According to DFT (PBE), rhombohedral Al6PAs4Sb in R3 has a density ρ of 3.535 g/cm³, a nearest-neighbor distance averaged over all atoms of 2.462 Å, an a of 7.055 Å, a cell parameter along the c axis of 20.09 Å and a ⟨d⟩ from the Al site to its 4 NNs of 2.502 Å. At the DFT (PBEsol) level, tetragonal Sr2InSbO6 in P4/mmm shows a density ρ of 6.150 g/cm³, a nearest-neighbor distance averaged over all atoms of 2.150 Å, an a of 4.077 Å, a cell parameter along the c axis of 8.248 Å and a ⟨d⟩ from the Sr site to its 12 NNs of 2.903 Å. Experiment gives Sr2InSbO6 (cubic, Fm-3m) a density of 6.34 g/cm³. At the DFT (PBEsol) level, monoclinic Ni2GeSi in P21/m shows a density ρ of 7.239 g/cm³, a nearest-neighbor distance averaged over all atoms of 2.293 Å, an a of 5.227 Å, a b lattice parameter of 3.382 Å, a cell parameter along the c axis of 5.660 Å and a conventional-cell β of 90.07 °. According to DFT (PBE), cubic Na2TaNbO6 in Fm-3m has a density ρ of 5.488 g/cm³, a nearest-neighbor distance averaged over all atoms of 2.152 Å, an a of 7.954 Å and a ⟨d⟩ from the Na site to its 12 NNs of 2.812 Å. At the DFT (PBEsol) level, trigonal CdHgS2 in P3m1 shows a density ρ of 6.253 g/cm³, a nearest-neighbor distance averaged over all atoms of 2.530 Å, an a of 4.143 Å, a cell parameter along the c axis of 6.738 Å and a ⟨d⟩ from the S site to its 4 NNs of 2.534 Å. At the DFT (PBE) level, tetragonal Co3Pt2Mn2 in I4/mmm shows a density ρ of 13.06 g/cm³, a nearest-neighbor distance averaged over all atoms of 2.495 Å, an a of 2.628 Å, a cell parameter along the c axis of 24.92 Å and a ⟨d⟩ from the Mn site to its 12 NNs of 2.570 Å. According to DFT (PBEsol), orthorhombic HfZr2S6 in Immm has a density ρ of 5.205 g/cm³, a nearest-neighbor distance averaged over all atoms of 2.661 Å, an a of 4.378 Å, a b lattice parameter of 6.174 Å, a cell parameter along the c axis of 13.06 Å and a ⟨d⟩ from the S site to its 4 NNs of 2.674 Å. At the r2SCAN meta-GGA level, trigonal TiWN2 in P3m1 shows a density ρ of 10.80 g/cm³, a nearest-neighbor distance averaged over all atoms of 2.139 Å, an a of 2.872 Å and a cell parameter along the c axis of 16.77 Å. According to rev-vdW-DF2, trigonal MoSeTe in P-3m1 has a density ρ of 7.323 g/cm³ and a nearest-neighbor distance averaged over all atoms of 2.611 Å. According to DFT (PBEsol), Pd2GaSb in Pmn21 has a density ρ of 9.630 g/cm³, a nearest-neighbor distance averaged over all atoms of 2.571 Å, an a of 3.735 Å, a b lattice parameter of 5.991 Å, a cell parameter along the c axis of 6.232 Å and a ⟨d⟩ from the Pd site to its 10 NNs of 2.805 Å. At the DFT (PBEsol) level, purple plague (AuAl2) in Fm-3m shows a density ρ of 7.713 g/cm³, a nearest-neighbor distance averaged over all atoms of 2.598 Å, an a of 6.001 Å and a ⟨d⟩ from the Al site to its 4 NNs of 2.598 Å. Experiment gives AuAl2 (Fm-3m) a density of 7.5 g/cm³ (C1) and a = 6.01 Å (fluorite type). At the DFT (PBEsol) level, orthorhombic Ag3AuS2 in Ibam shows a density ρ of 7.819 g/cm³, a nearest-neighbor distance averaged over all atoms of 2.392 Å, an a of 7.560 Å, a b lattice parameter of 8.692 Å, a cell parameter along the c axis of 7.559 Å and a ⟨d⟩ from the Au site to its 4 NNs of 2.560 Å. Measurements on Ag3AuS2 (uytenbogaardtite, R-3c) find a density of 8.45 g/cm³ (calculated from cell, X-ray). At the DFT (PBEsol) level, tetragonal CsLaAu4O8 in I-4 shows a density ρ of 9.502 g/cm³, a nearest-neighbor distance averaged over all atoms of 2.100 Å, an a of 6.384 Å, a cell parameter along the c axis of 10.19 Å and a ⟨d⟩ from the Cs site to its 8 NNs of 2.896 Å. At the DFT (PBE) level, monoclinic germanium carbide in Cm shows a density ρ of 4.836 g/cm³, a nearest-neighbor distance averaged over all atoms of 1.806 Å, an a of 12.98 Å, a b lattice parameter of 2.850 Å, a cell parameter along the c axis of 4.834 Å and a conventional-cell β of 102.7 °. At the DFT (PBEsol) level, trigonal YScInN3 in P-3m1 (P-3m1-type order, 33% pairs of dissimilar atoms) shows a density ρ of 6.353 g/cm³, a nearest-neighbor distance averaged over all atoms of 2.314 Å, an a of 3.322 Å and a cell parameter along the c axis of 15.90 Å. According to DFT (PBEsol), Ruddlesden-Popper barium orthoplumbate in I4/mmm (remark: doubtful) has a density ρ of 7.316 g/cm³. In the lab, Ba2PbO4 (I4/mmm) shows a density of 7.34 g/cm³ (tetragonal).